Formula & Space group & Functional & Result \\
\hline
Zr$_3$RuCd$_2$ & P4/mmm & GGA-PBEsol & C$_{33}$ 127.0 GPa; C$_{44}$ 46.33 GPa; ν$_H$ 0.374; longitudinal sound velocity v$_l$ (polycrystalline) 4.410 km s⁻¹; transverse acoustic velocity v$_T$ in polycrystalline form 1.979 km s⁻¹; Debye temperature from elastic wave velocities 246.4 K \\
TiTaCSe$_2$ & P3m1 & HSE06+D3(BJ) & C$_{33}$ 124.7 GPa; C$_{44}$ 31.05 GPa; ν$_H$ 0.225 \\
ordered In$_{0.6}$Al$_{0.4}$P$_{0.4}$As$_{0.6}$ & R3m & B3LYP & C$_{33}$ 128.0 GPa; C$_{44}$ 32.06 GPa; ν$_H$ 0.250; Vickers hardness H$_V$ from an empirical formula 5.521 GPa; longitudinal sound velocity v$_l$ (polycrystalline) 5.011 km s⁻¹; transverse acoustic velocity v$_T$ in polycrystalline form 2.894 km s⁻¹ \\
ordered Sr$_{0.5}$Ca$_{0.5}$F & R$\bar{3}$m & HSE & C$_{33}$ 75.70 GPa; C$_{44}$ 23.69 GPa; ν$_H$ 0.287; longitudinal sound velocity v$_l$ (polycrystalline) 4.948 km s⁻¹; transverse acoustic velocity v$_T$ in polycrystalline form 2.706 km s⁻¹; Debye temperature from elastic wave velocities 314.4 K \\
Sc$_4$CS$_3$ & I4/mmm & GGA-PBEsol & C$_{33}$ 238.2 GPa; C$_{44}$ 61.79 GPa; ν$_H$ 0.217; longitudinal sound velocity v$_l$ (polycrystalline) 7.724 km s⁻¹; transverse acoustic velocity v$_T$ in polycrystalline form 4.645 km s⁻¹; Debye temperature from elastic wave velocities 606.6 K \\
SrFeCoSi$_2$ & I$\bar{4}$m2 & HISS & C$_{33}$ 86.10 GPa; C$_{44}$ 63.63 GPa; ν$_H$ 0.140; longitudinal sound velocity v$_l$ (polycrystalline) 5.954 km s⁻¹; transverse acoustic velocity v$_T$ in polycrystalline form 3.853 km s⁻¹; Debye temperature from elastic wave velocities 492.8 K \\
Ca$_3$AlN$_3$ & P4/mmm & GGA-PBEsol & C$_{33}$ 148.1 GPa; C$_{44}$ 33.92 GPa; ν$_H$ 0.269; longitudinal sound velocity v$_l$ (polycrystalline) 6.950 km s⁻¹; transverse acoustic velocity v$_T$ in polycrystalline form 3.909 km s⁻¹; Debye temperature from elastic wave velocities 515.9 K \\
LaLuZrGa$_2$ & I$\bar{4}$m2 & HSE & C$_{33}$ 140.7 GPa; C$_{44}$ 42.20 GPa; ν$_H$ 0.263; longitudinal sound velocity v$_l$ (polycrystalline) 4.075 km s⁻¹; transverse acoustic velocity v$_T$ in polycrystalline form 2.311 km s⁻¹; Debye temperature from elastic wave velocities 261.0 K \\
Ti4ZnInO2 & P-6m2 & GGA-PBEsol & C$_{33}$ 250.4 GPa; C$_{44}$ 92.22 GPa; ν$_H$ 0.284; longitudinal sound velocity v$_l$ (polycrystalline) 6.324 km s⁻¹; transverse acoustic velocity v$_T$ in polycrystalline form 3.472 km s⁻¹; Debye temperature from elastic wave velocities 486.1 K \\
ScInO$_3$ & R$\bar{3}$ & GGA-PBEsol & C$_{33}$ 233.9 GPa; C$_{44}$ 72.15 GPa; ν$_H$ 0.320; longitudinal sound velocity v$_l$ (polycrystalline) 6.927 km s⁻¹; transverse acoustic velocity v$_T$ in polycrystalline form 3.564 km s⁻¹; Debye temperature from elastic wave velocities 517.2 K \\
Mg$_2$Ti$_2$Zr & I4/mmm & GGA-PBEsol & C$_{33}$ 69.13 GPa; C$_{44}$ 62.67 GPa; ν$_H$ 0.302; longitudinal sound velocity v$_l$ (polycrystalline) 5.265 km s⁻¹; transverse acoustic velocity v$_T$ in polycrystalline form 2.803 km s⁻¹; Debye temperature from elastic wave velocities 344.3 K \\
Rh$_4$NiAu & P4/mmm & r²SCAN & C$_{33}$ 298.5 GPa; C$_{44}$ 117.5 GPa; ν$_H$ 0.316; longitudinal sound velocity v$_l$ (polycrystalline) 5.269 km s⁻¹; transverse acoustic velocity v$_T$ in polycrystalline form 2.731 km s⁻¹; Debye temperature from elastic wave velocities 379.0 K \\